DFT results

crystal  space group  system  method  remark  result
the reaction Ni(CH2CHCH2)2(g) + H2(g) → Ni(s) + 2 CH3CHCH2(g)  -  -  RPBE//rev-vdW-DF2  this method missed its lab check, putting depositions too far uphill  electronic reaction energy ΔEr -1.68 eV; thermodynamic driving force as ΔG of reaction at 200 °C, each gas at 1 bar -1.75 eV; thermodynamic driving force as ΔG of reaction at 300 °C, each gas at 1 bar -1.80 eV; thermodynamic driving force as ΔG of reaction at 400 °C, each gas at 1 bar -1.85 eV
Si–O bond cleavage in Si(GeH3)3-OH (a cluster model of SiGe) by H3PO4 in aqueous solution  -  direct reaction in 1 M etchant without forming an adduct, 3 extra explicit solvent waters  LC-ωPBE-D3(BJ)/SMD//B3LYP-D4  this method missed its lab check; the change with temperature is unreliable  per-bond log10 TST rate (rate in s⁻¹) for 1 M etchant at T = 80 °C 1.7; per-bond log10 TST rate (rate in s⁻¹) for 1 M etchant at T = 160 °C 1.8
amorphous Ga-Zn oxide (Ga:Zn = 1:2)  -  Zn atom (bonded to 4 O at 1.86 to 2.13 Å), defect-free, quenched sample 3  r2SCAN  such values missed their lab check; a learned potential made the glass  C_Q(⁶⁷Zn) -30.8 MHz; EFG asymmetry parameter η 0.51
initially clean TiN(100) with 8.4/nm² of its N exchanged for O  -  recoil ejection of TiO from the surface, kick along the outward surface normal applied to TiO as a unit, bridging ligands included, 2 Ti-N, 2 Ti-O and 4 O-Ti surface bonds, Ti 0.36 Å beneath the topmost atom, 0.71 nm² supercell, T = 0 K  r2SCAN molecular dynamics  not checked against measurements  estimated outward kinetic energy of the ejected TiO after a recoil of 10.32 eV 0.13 eV; estimated outward kinetic energy of the ejected TiO after a recoil of 12.25 eV 2.57 eV; estimated outward kinetic energy of the ejected TiO after a recoil of 15.35 eV 5.81 eV
a-GaZnO (Ga:Zn = 1:1)  -  Zn atom (bonded to 4 O at 1.85 to 2.12 Å), undefected host, quenched structure no. 4  r2SCAN  such values missed their lab check; a learned potential made the glass  C_Q(⁶⁷Zn) 26.3 MHz; EFG asymmetry parameter η 0.65
single platinum adatom on gold (111) subjected to 3% in-plane biaxial compression  -  -  transition-state theory on RPBE with r2SCAN+rVV10's prefactor  not checked against measurements; only a scale, as the barrier is under 3 kT  surface-diffusion hop rate per path, lowest-barrier direction, 100 °C 1.7e+11 s⁻¹; surface-diffusion hop rate per path, lowest-barrier direction, 250 °C 3.4e+11 s⁻¹; surface-diffusion hop rate per path, lowest-barrier direction, 400 °C 5.1e+11 s⁻¹
hexagonal La2O3  P-3m1  Co on La's site  r2SCAN  -  nearest-neighbour Co–O distance, charge state +4 1.78 Å; Co displacement from the ideal lattice site, charge state +4 0.77 Å; nearest-neighbour Co–O distance, charge state +3 1.79 Å; Co displacement from the ideal lattice site, charge state +3 0.76 Å; nearest-neighbour Co–O distance, charge state +1 1.79 Å; Co displacement from the ideal lattice site, charge state +1 0.82 Å
adsorbed N2 on Rh(100)  -  -  detailed balance with unit sticking on optB88-vdW//rev-vdW-DF2  the same calculation in rev-vdW-DF2 missed its lab check on binding energies  log10(k_des/s⁻¹) at 200 °C 10.1; log10(k_des/s⁻¹) at 300 °C 11.2; log10(k_des/s⁻¹) at 400 °C 12.0
In-Ga-Zn oxide (amorphous, 3:2:1 metal atomic ratio)  -  O atom (of a hydroxyl; neighbours Ga at 1.85 Å (which has 4 O), Zn at 2.18 Å (5 O); H at 0.972 Å; 0.97 Å from the defect) at interstitial H (charge +1; as a hydroxyl; nearest metals Ga at 2.4 Å, Zn at 2.5 Å, Ga at 3.1 Å, In at 3.2 Å and Zn at 3.7 Å), spectrum broadened by 1 eV, photon energies calibrated using the experimental ZnO peak  r2SCAN with half a core hole  such values missed their lab check; a learned potential made the glass  onset energy of the oxygen K-edge NEXAFS spectrum at the 0.25 Mb level 534.17 eV; intensity-weighted mean energy of the O K-edge absorption (528–548 eV) 539.80 eV; O K-edge NEXAFS peak energy (sole peak) 537.9 eV
amorphous-phase Ga2O3  -  Ga atom (neighbours O at 1.83, 1.85, 1.85 and 1.88 Å; nearest metal Ga at 2.82 Å; 5.21 Å from the defect) at an O vacancy holding one H (charge 0; as H on metal; the missing O was bonded to 3 Ga; nearest metals Ga at 1.8 Å, Ga at 2.3 Å, Ga at 2.8 Å, Ga at 3.1 Å and Ga at 3.6 Å)  r2SCAN  not checked against measurements; a learned potential made the glass; this method's Ga and In couplings were 30 to 70% too small in two measured radicals; the isotropic part lacks core polarization; this form is never the stable one in HSE06  isotropic hyperfine parameter for ⁶⁹Ga 48.5 MHz; principal hyperfine parameter Aii(⁶⁹Ga), smallest by absolute value 45.0 MHz; ⁶⁹Ga hyperfine principal value (intermediate in magnitude) 45.4 MHz; ⁶⁹Ga hyperfine coupling Azz (largest-magnitude principal value) 55.2 MHz
Si-for-Mo substitution at the coincidence interface of TiN(001) on tetragonal MoSi2(110)  -  antisite on the most open Mo site, 1.06 nm² per antisite atom, 6:12 surface-cell match, 1.7° rotation, TiN strain 2.7% and -3.8%  r2SCAN  not checked against measurements; an idealized interface, with no sites tried inside the TiN  segregation energy relative to a substitutional site in bulk MoSi2 (negative = favorable segregation) -3.36 eV
wurtzite AlN  P63mc  Mn on Al's site, charge +1, spin 3/2, about Cs symmetry  DD-PBE0 on HSE06 geometries  -  spin population summed over all Al atoms 0.09 electrons; spin population summed over all Mn atoms 3.03 electrons; spin population summed over all N atoms -0.12 electrons
amorphous SiO2 with a surface fluorine density of 4.1 nm⁻²  -  C atom (bonded to 3 H and N; C-N 1.49 Å) of intact adsorbed Hf(NEtMe)4, areal coverage of 0.69 per square nanometer  r2SCAN ΔSCF on r2SCAN+rVV10 geometries  its lab check passed, but had no case like this; one small patch, and a learned potential made the glass; the surface is metastable, as it has a lower form  C 1s BE (vs. E_vac of the adsorbate-free surface, one-point calibration to experiment) 291.53 eV
Si  -  complex formed by substitutional sulfur and substitutional nitrogen, charge 0, spin 1/2, about C3v symmetry, nucleus: Si with 4 Si at 2.35 to 2.38 Å, 3.8 Å from the atom with the most spin, mean of 6 alike  DD-PBE0 on HSE06 geometries  the cell is far too small for this state; sensitive to the k-mesh  N↑ − N↓ in the atom's Voronoi cell 0.011 electrons
vitreous GeSe2  -  reaction Ge-Se + H2O → Ge-OH + H-Se of one molecule with one Ge-Se bond, at the bond with the lowest TS energy found  r2SCAN+rVV10  barely checked against measurements; a learned potential made the glass; probably about 0.2 eV too low, to judge by coupled cluster on molecules  transition-state energy above the molecule's lowest state beside the bond 0.68 eV
H interstitial near the SiO2/GaN(1-100) interface  -  2.1 Å inside a-SiO2 from interface 1, coordinated by 1 O (q = +1) or 1 Ga (q = -1)  r2SCAN  one site in one model; one charge is only metastable; the H stays a proton, with its electrons on the stack's own atoms; its depth differs with its charge; the same calculation in HSE06 missed its lab check  Et − Ev (0/-1), GaN 2.77 eV
CH3NH adsorbed on Al/Cu-terminated θ-CuAl2(101)  -  -  optB88-vdW//rev-vdW-DF2  the same calculation in rev-vdW-DF2 missed its lab check  formation energy E_f with respect to gaseous CH4, NH3 and H2 -0.11 eV
reaction Hf(N(CH3)2)2(NH2)(Cp)* → Hf(HN(CH3)2)(N(CH3)2)Cp(NH)* on Hf/N-terminated HfN(100)  -  -  harmonic transition-state theory on RPBE//rev-vdW-DF2  a much lower path may exist  lg(k_fwd/s⁻¹) at 200 °C -1.1; lg(k_fwd/s⁻¹) at 300 °C 1.5; lg(k_fwd/s⁻¹) at 400 °C 3.3; log10(k_rev/s⁻¹) at 300 °C 5.8
amorphous InGaZnO4 (cooled at 3 K/ps)  -  O atom (neighbours Ga at 1.86 Å (which has 4 O), Ga at 1.86 Å (5 O), Zn at 1.93 Å (4 O)), defect-free, quenched sample 6, 1 eV broadening, energy scale calibrated to ZnO's measured peak  r2SCAN with a full core hole  not checked against measurements; a learned potential made the glass  O K-edge XAS peak cross-section (1st of 2 peaks) 1.19 Mb; O K-edge XAS peak cross-section (peak 2 of 2) 0.53 Mb
exchange reaction CuI(g) + SiH2Cl2(g) → CuH(g) + SiHCl2I(g)  -  -  ωB97X-D3(BJ)  -  entropy change of the reaction at 298 K and 1 bar -3.3 J/(mol K); zero-point vibrational energy contribution to the heat of reaction -9.3 kJ mol⁻¹
anatase TiO2  I41/amd  Mg on Ti's site, net spin 1 μB at charge +1 and 0 μB at charge 0  HSE06  the same atoms are lower as another defect; from an extrapolated curve; such values missed their lab check  lattice relaxation energy in charge state +1, starting from the relaxed structure of charge state 0 1.26 eV; Huang–Rhys factor in charge state +1, starting from the geometry of charge state 0 29
Zr substituted at the Cu position in non-crystalline Cu50Ta50  -  site-averaged  RPBE on r2SCAN geometries  not checked against measurements; a learned potential made the glass; only 2 sites gave a value  site-substitution energy against elemental bulk Zr and Cu 0.59 eV
cleavage of SiH4* into SiH3* and H* on CsCl-structured RuSi(110) with Ru/Si termination and 14.4 preadsorbed Si per nm²  -  lateral cell area: 0.97 nm²  harmonic transition-state theory on rev-vdW-DF2  this method missed its lab check on clean surfaces' barriers; the surface itself rearranges  lg(k_fwd/s⁻¹) at 200 °C 2.8; lg(k_fwd/s⁻¹) at 300 °C 4.2; lg(k_fwd/s⁻¹) at 400 °C 5.3; common logarithm of the rate constant of the back reaction in s⁻¹ per site, at 300 °C and unit coverages 1.2; log10 of the probability of reaction per surface impingement from the gas at 300 °C -7.8
CoSi  #198  unsupported (110) film with a thickness of 0.62 nm, made, N = 12 layers, Si-terminated both sides, cleaved 0.58 Å above the next mixed Co/Si layer, O coverage 3.7 atoms/nm² (ordered, top face only), T = 300 K, current ∥ [001], resolved by projection on atomic spheres  r2SCAN  magnetic here, unlike the bulk, perhaps spuriously; functionals differ widely on its moments  proportion of the total ballistic conductance G_bal in atomic plane 12 from the top (a plane of silicon) 4.3 %